Sn7ZnO8 (#8), uniaxial [100] strain of -2%; DFT-LDA; electron effective mass: 0.44 m0
SnSiGeO6 (#3), external pressure of 4 GPa; DFT-LDA; electron effective mass: 0.51 m0
Al3P2As (#156); GGA-PBEsol; electron effective mass: 0.32 m0
Na2TiWO6 (#146); GGA-PBE; electron effective mass: 0.91 m0
TlAg3Se2 (#12), -2.4% equibiaxial strain in (001); GGA-PBE (remark: doubtful: the gap is so narrow that the bands may be inverted); electron effective mass: 0.24 m0
HfSi3O8 (#5), uniaxial [001] strain of +1.6%; GGA-PBE; electron effective mass: 0.62 m0
TaNbO5 (#8), -1.5% equibiaxial strain in (001); r²SCAN; electron effective mass: 0.82 m0
Ba2TiSnO6 (#123), +3% equibiaxial strain in (001); RPBE; electron effective mass: 0.29 m0
Cu2InAlO4 (P312); revPBE+D3; electron effective mass: 0.49 m0
Al3PAs2 (#44); PBEsol+D3(BJ) (remark: doubtful); electron effective mass: 0.31 m0
InAl2GaSe6, free-standing 2D crystal; GLLB-SC; electron effective mass: 0.41 m0
K2PdCl4 (#123); r²SCAN+rVV10; electron effective mass: 0.98 m0
InGaO3 (#161), uniaxial [0001] strain of +4.5%; GGA-PBEsol; electron effective mass: 0.17 m0
HfTiSi2O8 (#119); GGA-PBE (remark: doubtful); electron effective mass: 3.51 m0
InGaAl2O6 (#146), external pressure of 2.5 GPa; GGA-PBEsol; electron effective mass: 0.30 m0
GaAlP2 (#115); DFT-LDA (remark: doubtful); electron effective mass: 0.43 m0